DFT results

According to PBE, Mg4Ni3Ge (space group R32) has a largest atomic spin magnetic moment of 0.000 μB. At the PBEsol level, Li6CoCl8 Suzuki phase ((111) in-plane biaxial strain of -0.8%) shows a largest atomic spin magnetic moment of 2.420 μB, an energy relative to the unstrained structure of 0.449 meV/atom and a mean in-plane normal stress in the tension-positive convention of -0.520 GPa. At the PBE level, spinel MnRh2O4 (under +2.25% shear between [001] and [110]) (remark: doubtful: differences from other cells or methods may come from unequal k-meshes, smearings or other settings) shows a largest atomic spin magnetic moment of 3.775 μB. According to HSEsol, Li2CoSnS4 (space group #42) has a largest atomic spin magnetic moment of 2.478 μB. In the lab, MnTe (NiAs type, P63/mmc) shows an ordered moment of 5 μB (for Mn). At the HSE06 level, manganese(II) telluride (space group #225) shows a largest atomic spin magnetic moment of 4.427 μB. According to r2SCAN, Sr2LuVO6 (space group #225) has a largest atomic spin magnetic moment of 0.000 μB. At the r2SCAN level, Y3BiMn4O14 (space group R-3m) shows a largest atomic spin magnetic moment of 2.980 μB. According to r2SCAN, Li6Mn5O10 (space group #1) has a largest atomic spin magnetic moment of 4.460 μB. According to r2SCAN, hexagonal gadolinium(III) oxide (uniaxially strained by -1.5% along [1-100]) has a largest atomic spin magnetic moment of 6.835 μB, an energy relative to the unstrained structure of 0.998 meV/atom and a uniaxial stress (+ tensile, − compressive) of -1.537 GPa. According to PBEsol, a 2D form of NiO8Cl2 has a largest atomic spin magnetic moment of 1.604 μB. According to PBE+U, Eu4Zn3Si5 (space group #187) has a largest atomic spin magnetic moment of 6.720 μB. At the PBE level, Mo2F5 (space group #15) (remark: not the ground state; doubtful: the run may have ended in a false, metastable or unconverged electronic or spin state) shows a largest atomic spin magnetic moment of 2.035 μB. According to PBE, HfCoAs (space group Pnma) has a largest atomic spin magnetic moment of 0.000 μB. According to rev-vdW-DF2, MnBiS3 (space group #12) has a largest atomic spin magnetic moment of 2.576 μB. At the RPBE level, VNbO4 (space group #109) ((001)-layered antiferromagnetic order) shows a largest atomic spin magnetic moment of 1.225 μB. According to r2SCAN+D3(BJ), H12CuSnN2O6 (space group #2) ((100) in-plane biaxial strain of +3%) has a largest atomic spin magnetic moment of 0.640 μB, an energy relative to the unstrained structure of 2.945 meV/atom and a mean in-plane normal stress in the tension-positive convention of 2.477 GPa.